Task: estimate the SCAN0 result for Al$_{3}$In$_{2}$GaSe$_{6}$ (aluminum indium gallium selenide) (Cm, no. 8) (remark: doubtful: it includes the strain energy of another functional's geometry).
Answer: mixing enthalpy with respect to Cm In$_{5}$GaSe$_{6}$ and Cm Al$_{5}$GaSe$_{6}$ -12.26 meV atom⁻¹